Relaxed structures from a DFT study of Zr on Pt's site at the 1/2⟨110⟩ 60° dislocation in Pt (Fm-3m)

They can include metastable forms and reference structures, such as a clean host or a free molecule. Learned potentials proposed many of the starting structures, and made any amorphous part.

The defect in the dipole's cell (Pt629Zr), relaxed in PBEsol with the first 429 atoms held:
630
Lattice="42.2779 0 -0.6929 1.1936 27.1104 0.6847 0 0 8.3149" pbc="T T T"
Pt 40.86 10.074 -0.264
Pt 42.398 12.442 -0.335
Pt 39.259 14.587 -0.259
Pt 14.929 1.365 -0.198
Pt 25.012 7.633 -0.173
Pt 39.349 7.726 -0.17
Pt 36.134 9.88 -0.16
Pt 37.696 12.225 -0.211
Pt 41.211 3.319 -0.053
Pt 37.839 5.403 -0.083
Pt 29.799 7.508 -0.136
Pt 34.577 7.553 -0.115
Pt 31.403 9.778 -0.118
Pt 26.667 9.852 -0.117
Pt 28.278 12.093 -0.078
Pt 32.986 12.081 -0.124
Pt 39.685 1.034 0.012
Pt 23.578 12.271 -0.046
Pt 20.491 14.74 0.061
Pt 6.497 8.136 0.16
Pt 19.104 19.406 0.208
Pt 3.283 10.302 0.276
Pt 1.832 7.935 0.397
Pt 19.376 26.111 0.375
Pt 3.902 3.552 0.641
Pt 0.425 5.613 0.55
Pt 2.385 1.282 0.67
Pt 5.384 5.79 0.67
Pt 7.409 1.505 0.841
Pt 42.799 23.824 0.782
Pt 41.306 21.53 0.872
Pt 17.409 1.259 1.143
Pt 40.049 12.33 1.115
Pt 41.607 14.702 1.062
Pt 12.444 1.446 1.191
Pt 19.124 3.394 1.151
Pt 9.064 3.68 1.159
Pt 20.866 5.542 1.173
Pt 15.929 5.752 1.247
Pt 27.405 7.556 1.227
Pt 22.625 7.728 1.214
Pt 41.734 7.829 1.162
Pt 38.498 9.97 1.181
Pt 35.341 12.139 1.224
Pt 36.91 14.479 1.191
Pt 14.135 3.605 1.255
Pt 35.419 5.313 1.308
Pt 40.266 5.507 1.277
Pt 10.762 5.854 1.346
Pt 32.19 7.507 1.269
Pt 36.963 7.631 1.253
Pt 17.899 7.949 1.26
Pt 13.284 8.148 1.343
Pt 29.034 9.793 1.27
Pt 33.769 9.811 1.255
Pt 24.306 9.941 1.27
Pt 19.616 10.17 1.302
Pt 30.632 12.061 1.289
Pt 25.925 12.167 1.324
Pt 42.171 1.156 1.377
Pt 38.747 3.204 1.353
Pt 8.763 8.133 1.436
Pt 14.958 10.408 1.369
Pt 21.236 12.392 1.36
Pt 16.558 12.638 1.411
Pt 22.828 14.614 1.423
Pt 2.049 26.11 1.411
Pt 7.009 26.345 1.436
Pt 10.299 10.499 1.458
Pt 11.866 12.784 1.473
Pt 18.149 14.861 1.467
Pt 13.451 15.044 1.499
Pt 8.742 15.061 1.545
Pt 19.773 17.083 1.526
Pt 15.062 17.283 1.539
Pt 10.327 17.362 1.539
Pt 7.154 19.589 1.536
Pt 3.893 21.74 1.505
Pt 8.726 21.892 1.52
Pt 5.439 24.047 1.453
Pt 5.625 10.413 1.583
Pt 7.17 12.741 1.56
Pt 4.032 14.919 1.631
Pt 5.595 17.263 1.58
Pt 2.381 19.417 1.591
Pt 16.719 19.502 1.596
Pt 11.931 19.631 1.558
Pt 13.566 21.857 1.617
Pt 10.327 24.161 1.561
Pt 4.186 8.041 1.68
Pt 0.937 10.184 1.742
Pt 2.468 12.557 1.679
Pt 0.869 17.07 1.684
Pt 18.426 21.693 1.653
Pt 15.229 24.049 1.711
Pt 11.971 26.372 1.709
Pt 16.908 26.219 1.792
Pt 2.878 5.714 1.933
Pt 1.406 3.435 2.005
Pt 4.893 1.414 2.082
Pt 41.839 25.987 2.124
Pt 6.46 3.672 2.175
Pt 42.273 19.314 2.337
Pt 42.398 12.442 2.437
Pt 40.791 16.959 2.449
Pt 9.943 1.492 2.474
Pt 40.859 10.074 2.507
Pt 39.259 14.587 2.513
Pt 14.929 1.365 2.573
Pt 16.637 3.508 2.587
Pt 18.411 5.65 2.59
Pt 8.079 5.824 2.644
Pt 29.799 7.508 2.636
Pt 25.012 7.633 2.599
Pt 39.349 7.726 2.602
Pt 20.252 7.835 2.617
Pt 36.134 9.88 2.612
Pt 32.986 12.081 2.648
Pt 37.696 12.225 2.561
Pt 41.211 3.319 2.719
Pt 11.615 3.668 2.662
Pt 37.839 5.403 2.688
Pt 13.394 5.828 2.683
Pt 34.577 7.553 2.657
Pt 15.576 8.061 2.684
Pt 31.403 9.778 2.654
Pt 26.667 9.852 2.654
Pt 21.955 10.049 2.667
Pt 17.285 10.295 2.717
Pt 28.278 12.093 2.694
Pt 23.578 12.271 2.726
Pt 39.685 1.034 2.783
Pt 11.017 8.177 2.773
Pt 12.629 10.482 2.798
Pt 18.898 12.518 2.77
Pt 14.214 12.732 2.826
Pt 20.491 14.74 2.833
Pt 2.986 23.939 2.84
Pt 4.534 26.236 2.789
Pt 6.497 8.136 2.932
Pt 7.97 10.47 2.898
Pt 9.519 12.784 2.899
Pt 15.803 14.967 2.87
Pt 11.096 15.078 2.904
Pt 17.423 17.193 2.923
Pt 7.96 17.331 2.938
Pt 12.695 17.344 2.923
Pt 4.767 19.512 2.939
Pt 9.541 19.634 2.925
Pt 1.466 21.637 2.916
Pt 6.312 21.83 2.886
Pt 11.142 21.902 2.95
Pt 7.883 24.131 2.87
Pt 9.486 26.403 2.935
Pt 3.283 10.302 3.048
Pt 4.817 12.664 3.001
Pt 6.387 15.004 2.968
Pt 3.231 17.173 3.01
Pt 19.104 19.406 2.98
Pt 14.325 19.58 2.967
Pt 15.994 21.783 3.035
Pt 12.779 24.121 3.044
Pt 1.679 14.814 3.077
Pt 17.681 23.958 3.103
Pt 19.376 26.111 3.147
Pt 1.832 7.935 3.169
Pt 14.443 26.308 3.173
Pt 0.425 5.613 3.322
Pt 2.385 1.282 3.441
Pt 3.902 3.552 3.412
Pt 5.385 5.79 3.442
Pt 7.409 1.505 3.613
Pt 41.306 21.53 3.643
Pt 42.799 23.824 3.553
Pt 41.607 14.702 3.833
Pt 17.409 1.259 3.915
Pt 19.124 3.394 3.923
Pt 9.064 3.68 3.931
Pt 20.866 5.543 3.944
Pt 41.734 7.829 3.933
Pt 40.049 12.33 3.886
Pt 12.444 1.446 3.963
Pt 14.135 3.605 4.027
Pt 40.266 5.507 4.048
Pt 15.929 5.752 4.018
Pt 32.19 7.507 4.04
Pt 27.405 7.556 3.998
Pt 36.963 7.631 4.025
Pt 22.625 7.728 3.986
Pt 17.9 7.949 4.032
Pt 29.034 9.793 4.042
Pt 33.769 9.811 4.026
Pt 24.306 9.941 4.042
Pt 38.498 9.97 3.953
Pt 35.341 12.139 3.996
Pt 36.91 14.479 3.962
Pt 42.171 1.156 4.149
Pt 38.747 3.204 4.125
Pt 35.419 5.313 4.079
Pt 10.763 5.854 4.118
Pt 13.284 8.148 4.114
Pt 19.616 10.17 4.074
Pt 14.958 10.408 4.14
Pt 30.632 12.061 4.061
Pt 25.925 12.167 4.095
Pt 21.236 12.392 4.132
Pt 8.763 8.133 4.208
Pt 10.299 10.499 4.23
Pt 16.558 12.638 4.183
Pt 11.866 12.784 4.245
Pt 22.828 14.614 4.195
Pt 18.149 14.861 4.239
Pt 5.439 24.047 4.225
Pt 2.049 26.11 4.182
Pt 7.009 26.345 4.208
Pt 7.17 12.741 4.331
Pt 13.451 15.044 4.271
Pt 8.742 15.061 4.316
Pt 19.773 17.083 4.298
Pt 15.062 17.283 4.311
Pt 10.327 17.362 4.311
Pt 7.153 19.589 4.308
Pt 11.931 19.631 4.33
Pt 3.893 21.74 4.277
Pt 8.726 21.892 4.292
Pt 10.327 24.161 4.332
Pt 5.625 10.413 4.355
Pt 2.468 12.557 4.45
Pt 4.032 14.919 4.403
Pt 5.595 17.263 4.352
Pt 2.381 19.417 4.362
Pt 16.719 19.502 4.367
Pt 18.426 21.693 4.425
Pt 13.566 21.857 4.389
Pt 4.186 8.041 4.452
Pt 0.937 10.184 4.514
Pt 0.869 17.07 4.456
Pt 15.229 24.049 4.482
Pt 11.971 26.372 4.48
Pt 16.908 26.219 4.564
Pt 2.878 5.714 4.705
Pt 1.406 3.435 4.777
Pt 4.894 1.414 4.854
Pt 6.46 3.672 4.947
Pt 41.839 25.987 4.895
Pt 42.273 19.314 5.109
Pt 9.943 1.492 5.246
Pt 42.398 12.442 5.208
Pt 40.791 16.959 5.22
Pt 14.929 1.365 5.345
Pt 40.859 10.074 5.279
Pt 37.696 12.225 5.332
Pt 39.259 14.587 5.284
Pt 16.638 3.508 5.359
Pt 11.615 3.668 5.433
Pt 18.412 5.65 5.362
Pt 8.079 5.824 5.416
Pt 29.799 7.508 5.408
Pt 25.012 7.633 5.37
Pt 34.577 7.553 5.428
Pt 39.349 7.726 5.373
Pt 20.252 7.835 5.389
Pt 31.403 9.778 5.425
Pt 26.667 9.852 5.426
Pt 36.134 9.88 5.384
Pt 21.955 10.049 5.439
Pt 32.986 12.081 5.419
Pt 41.211 3.319 5.491
Pt 37.839 5.403 5.46
Pt 13.394 5.828 5.455
Pt 15.576 8.061 5.456
Pt 11.017 8.177 5.545
Pt 17.285 10.295 5.489
Pt 28.278 12.093 5.466
Pt 23.578 12.271 5.498
Pt 18.898 12.518 5.542
Pt 39.685 1.034 5.555
Pt 12.629 10.482 5.569
Pt 14.214 12.732 5.597
Pt 20.491 14.74 5.604
Pt 15.803 14.967 5.641
Pt 2.986 23.939 5.612
Pt 7.883 24.131 5.642
Pt 4.534 26.236 5.56
Pt 6.497 8.136 5.703
Pt 7.97 10.47 5.67
Pt 9.519 12.784 5.67
Pt 6.387 15.004 5.739
Pt 11.096 15.078 5.675
Pt 17.423 17.193 5.695
Pt 7.96 17.331 5.71
Pt 12.695 17.344 5.695
Pt 4.767 19.512 5.711
Pt 9.541 19.634 5.697
Pt 14.325 19.58 5.739
Pt 1.465 21.637 5.688
Pt 6.312 21.83 5.658
Pt 11.142 21.902 5.722
Pt 9.486 26.403 5.706
Pt 3.283 10.302 5.819
Pt 4.817 12.664 5.772
Pt 1.679 14.814 5.848
Pt 3.231 17.173 5.782
Pt 19.104 19.406 5.751
Pt 15.994 21.783 5.807
Pt 12.779 24.121 5.815
Pt 1.832 7.935 5.94
Pt 17.68 23.958 5.875
Pt 19.376 26.111 5.919
Pt 14.443 26.308 5.944
Pt 0.425 5.613 6.093
Pt 2.385 1.282 6.213
Pt 3.902 3.552 6.184
Pt 5.385 5.79 6.213
Pt 42.799 23.824 6.325
Pt 7.409 1.505 6.384
Pt 41.306 21.53 6.415
Pt 41.607 14.702 6.605
Pt 17.409 1.259 6.687
Pt 12.444 1.446 6.735
Pt 19.124 3.394 6.695
Pt 9.064 3.68 6.702
Pt 20.866 5.543 6.716
Pt 41.734 7.829 6.705
Pt 38.498 9.97 6.725
Pt 40.049 12.33 6.658
Pt 36.91 14.479 6.734
Pt 14.135 3.605 6.798
Pt 40.266 5.507 6.82
Pt 15.929 5.752 6.79
Pt 32.19 7.507 6.812
Pt 27.405 7.556 6.77
Pt 36.963 7.631 6.797
Pt 22.625 7.728 6.758
Pt 17.9 7.949 6.803
Pt 29.034 9.793 6.814
Pt 33.769 9.811 6.798
Pt 24.306 9.941 6.814
Pt 19.616 10.17 6.846
Pt 30.632 12.061 6.832
Pt 35.341 12.139 6.768
Pt 42.171 1.156 6.921
Pt 38.747 3.204 6.897
Pt 35.419 5.313 6.851
Pt 10.762 5.854 6.889
Pt 13.284 8.148 6.886
Pt 14.958 10.408 6.912
Pt 25.925 12.167 6.867
Pt 21.236 12.392 6.904
Pt 8.763 8.133 6.98
Pt 10.299 10.499 7.002
Pt 16.558 12.638 6.954
Pt 11.866 12.784 7.017
Pt 22.828 14.614 6.966
Pt 18.149 14.861 7.011
Pt 13.451 15.044 7.042
Pt 3.893 21.74 7.048
Pt 5.439 24.047 6.996
Pt 2.049 26.11 6.954
Pt 7.009 26.345 6.979
Pt 5.625 10.413 7.126
Pt 7.17 12.741 7.103
Pt 8.742 15.061 7.088
Pt 19.773 17.083 7.07
Pt 5.595 17.263 7.123
Pt 15.062 17.283 7.083
Pt 10.327 17.362 7.083
Pt 2.381 19.417 7.134
Pt 16.719 19.502 7.139
Pt 7.153 19.589 7.08
Pt 11.931 19.631 7.101
Pt 8.726 21.892 7.063
Pt 10.327 24.161 7.104
Pt 4.186 8.041 7.224
Pt 2.468 12.557 7.222
Pt 4.032 14.919 7.174
Pt 0.869 17.07 7.227
Pt 18.426 21.693 7.196
Pt 13.566 21.857 7.16
Pt 0.937 10.184 7.286
Pt 15.229 24.049 7.254
Pt 16.908 26.219 7.336
Pt 11.971 26.372 7.252
Pt 1.406 3.435 7.549
Pt 2.878 5.714 7.477
Pt 4.893 1.414 7.625
Pt 6.46 3.672 7.718
Pt 41.839 25.987 7.667
Pt 42.273 19.314 7.88
Pt 9.943 1.492 8.018
Pt 40.791 16.959 7.992
Pt 16.637 3.508 8.131
Pt 18.411 5.65 8.134
Pt 11.615 3.668 8.205
Pt 8.079 5.824 8.187
Pt 13.393 5.828 8.227
Pt 20.252 7.835 8.16
Pt 15.576 8.061 8.227
Pt 21.955 10.049 8.211
Pt 11.017 8.177 8.317
Pt 17.285 10.295 8.261
Pt 12.629 10.482 8.341
Pt 18.898 12.518 8.314
Pt 4.533 26.236 8.332
Pt 7.97 10.47 8.442
Pt 14.214 12.732 8.369
Pt 9.519 12.784 8.442
Pt 15.803 14.967 8.413
Pt 11.096 15.078 8.447
Pt 6.312 21.83 8.429
Pt 2.986 23.939 8.384
Pt 7.883 24.131 8.414
Pt 4.817 12.664 8.544
Pt 6.387 15.004 8.511
Pt 17.423 17.193 8.467
Pt 7.96 17.331 8.482
Pt 12.695 17.344 8.467
Pt 4.767 19.512 8.483
Pt 9.541 19.634 8.468
Pt 14.325 19.58 8.511
Pt 1.465 21.637 8.46
Pt 11.142 21.902 8.493
Pt 9.485 26.403 8.478
Pt 1.679 14.814 8.62
Pt 3.231 17.173 8.554
Pt 15.994 21.783 8.578
Pt 17.68 23.958 8.647
Pt 12.779 24.121 8.587
Pt 14.443 26.308 8.716
Pt 24.835 0.909 -0.358
Pt 29.762 0.771 -0.284
Pt 19.889 1.139 -0.295
Pt 26.501 3.088 -0.282
Pt 28.163 5.281 -0.193
Pt 23.303 5.441 -0.229
Pt 31.405 2.989 -0.14
Pt 33.004 5.255 -0.097
Pt 29.861 14.348 -0.052
Pt 34.56 14.4 -0.139
Pt 34.725 0.806 -0.022
Pt 36.299 3.099 -0.031
Pt 25.166 14.495 0.011
Pt 31.427 16.626 -0.037
Pt 32.955 18.982 -0.016
Pt 26.76 16.722 0.056
Pt 22.109 16.964 0.121
Pt 28.429 18.968 0.088
Pt 31.132 21.239 0.136
Pt 23.822 19.187 0.166
Pt 25.804 21.388 0.189
Pt 20.866 21.593 0.25
Pt 27.624 23.512 0.185
Pt 32.667 23.474 0.279
Pt 22.613 23.741 0.27
Pt 29.305 25.679 0.255
Pt 24.336 25.871 0.282
Pt 34.304 25.655 0.556
Pt 36.337 21.361 0.718
Pt 39.347 25.863 0.747
Pt 37.827 23.597 0.761
Pt 27.281 0.845 1.049
Pt 22.362 1.017 1.049
Pt 39.896 19.208 1.018
Pt 24.048 3.175 1.095
Pt 38.445 16.842 1.143
Pt 28.947 3.023 1.155
Pt 30.587 5.239 1.244
Pt 25.733 5.356 1.161
Pt 32.24 0.747 1.252
Pt 33.848 3.015 1.319
Pt 32.211 14.351 1.294
Pt 33.76 16.669 1.294
Pt 35.226 19.014 1.256
Pt 37.199 0.909 1.401
Pt 27.51 14.398 1.369
Pt 29.09 16.633 1.4
Pt 30.683 18.922 1.437
Pt 24.436 16.84 1.478
Pt 26.142 19.076 1.516
Pt 28.374 21.289 1.522
Pt 21.474 19.3 1.578
Pt 33.687 21.327 1.596
Pt 23.316 21.487 1.608
Pt 30.132 23.437 1.551
Pt 25.081 23.626 1.62
Pt 26.82 25.757 1.635
Pt 20.134 23.854 1.694
Pt 31.776 25.651 1.727
Pt 21.847 25.994 1.713
Pt 35.281 23.495 1.991
Pt 36.841 25.738 2.095
Pt 38.854 21.428 2.244
Pt 40.327 23.708 2.183
Pt 24.824 0.911 2.412
Pt 29.749 0.771 2.488
Pt 19.886 1.139 2.477
Pt 26.488 3.111 2.491
Pt 21.594 3.278 2.5
Pt 23.303 5.441 2.544
Pt 37.542 19.101 2.504
Pt 31.401 2.983 2.63
Pt 28.164 5.286 2.58
Pt 34.559 14.404 2.633
Pt 36.103 16.735 2.608
Pt 34.721 0.803 2.748
Pt 36.293 3.098 2.739
Pt 33.004 5.251 2.673
Pt 29.861 14.343 2.721
Pt 31.429 16.622 2.736
Pt 25.166 14.497 2.783
Pt 26.761 16.724 2.828
Pt 32.949 19.007 2.754
Pt 22.109 16.963 2.892
Pt 28.424 18.973 2.863
Pt 23.824 19.189 2.938
Pt 31.018 21.267 2.892
Pt 25.814 21.388 2.955
Pt 20.859 21.589 3.022
Pt 27.612 23.514 2.959
Pt 22.586 23.741 3.044
Pt 29.292 25.681 3.029
Pt 32.673 23.469 3.054
Pt 24.326 25.87 3.054
Pt 34.321 25.648 3.333
Pt 36.357 21.359 3.488
Pt 37.854 23.6 3.53
Pt 39.357 25.868 3.518
Pt 27.275 0.855 3.798
Pt 22.362 1.017 3.82
Pt 39.896 19.209 3.791
Pt 28.949 3.024 3.924
Pt 24.049 3.175 3.871
Pt 25.733 5.356 3.937
Pt 38.445 16.842 3.915
Pt 32.247 0.75 4.023
Pt 30.588 5.239 4.015
Pt 35.227 19.014 4.024
Pt 33.85 3.017 4.091
Pt 27.51 14.399 4.14
Pt 32.212 14.353 4.066
Pt 33.759 16.674 4.065
Pt 37.202 0.911 4.172
Pt 29.091 16.637 4.17
Pt 30.688 18.929 4.195
Pt 24.436 16.84 4.25
Pt 26.142 19.077 4.29
Pt 28.389 21.296 4.299
Pt 21.474 19.3 4.35
Pt 33.713 21.335 4.357
Pt 23.317 21.488 4.377
Pt 30.14 23.456 4.373
Pt 25.082 23.626 4.377
Pt 26.82 25.757 4.41
Pt 20.135 23.854 4.47
Pt 31.79 25.659 4.494
Pt 21.848 25.994 4.488
Pt 35.324 23.497 4.757
Pt 36.852 25.743 4.866
Pt 38.851 21.43 5.021
Pt 40.33 23.708 4.958
Pt 24.833 0.91 5.184
Pt 19.888 1.139 5.25
Pt 29.764 0.778 5.257
Pt 26.502 3.089 5.267
Pt 21.595 3.278 5.272
Pt 23.303 5.441 5.316
Pt 37.541 19.103 5.277
Pt 31.408 2.989 5.402
Pt 28.164 5.282 5.352
Pt 33.004 5.255 5.443
Pt 34.56 14.401 5.403
Pt 36.104 16.733 5.379
Pt 34.73 0.809 5.519
Pt 36.301 3.1 5.509
Pt 29.861 14.348 5.493
Pt 31.428 16.628 5.509
Pt 32.956 18.996 5.52
Pt 25.167 14.495 5.554
Pt 26.761 16.724 5.6
Pt 28.429 18.971 5.632
Pt 31.112 21.257 5.638
Pt 22.108 16.963 5.664
Pt 23.822 19.187 5.709
Pt 25.81 21.391 5.718
Pt 27.639 23.515 5.731
Pt 20.868 21.594 5.795
Pt 32.678 23.477 5.82
Pt 22.615 23.742 5.817
Pt 29.305 25.689 5.805
Pt 24.337 25.871 5.825
Pt 34.318 25.655 6.101
Pt 36.337 21.359 6.265
Pt 37.832 23.596 6.309
Pt 39.35 25.863 6.292
Pt 27.299 0.822 6.582
Pt 22.367 1.018 6.592
Pt 24.053 3.173 6.641
Pt 39.896 19.209 6.563
Pt 28.954 3.018 6.697
Pt 25.735 5.352 6.706
Pt 38.444 16.842 6.686
Pt 32.271 0.776 6.798
Pt 30.588 5.24 6.787
Pt 32.212 14.352 6.837
Pt 33.761 16.666 6.836
Pt 35.228 19.008 6.797
Pt 37.2 0.909 6.945
Pt 33.864 3.031 6.863
Pt 27.511 14.4 6.911
Pt 29.094 16.644 6.942
Pt 24.435 16.836 7.022
Pt 30.693 18.949 6.97
Pt 26.136 19.071 7.06
Pt 21.474 19.301 7.121
Pt 28.334 21.272 7.068
Pt 33.679 21.314 7.126
Pt 23.327 21.49 7.149
Zr 30.125 23.385 7.13
Pt 25.119 23.626 7.153
Pt 20.142 23.855 7.239
Pt 26.825 25.761 7.18
Pt 31.776 25.658 7.26
Pt 21.854 25.994 7.258
Pt 35.263 23.493 7.53
Pt 36.833 25.737 7.638
Pt 40.323 23.707 7.728
Pt 38.847 21.43 7.791
Pt 21.595 3.278 8.043
Pt 37.54 19.103 8.05
Pt 36.103 16.733 8.152
